Computed values

[r²SCAN] LiAlCl4 (space group P-42c): E_f = -1.9 eV/atom
[GGA-PBEsol] Ti3IrN (space group Cmcm): E_f = -1.2 eV/atom
[r²SCAN] Li3Sc5Te8 (space group R-3m): E_f = -1.4 eV/atom
[r²SCAN] RbCuSe4 (space group P212121): E_f = -0.5 eV/atom
[r2SCAN+rVV10] NaGaTe2 (space group I4/mcm): E_f = -0.7 eV/atom
[r²SCAN] Ta3C2 (space group P-3m1): E_f = -0.7 eV/atom
[HSE06+D3] ZnSnC8O8N12H20Cl4 (space group P-1): E_f = -0.7 eV/atom
[r²SCAN] Sr2Ag5Sn3 (space group Ibam): E_f = -0.3 eV/atom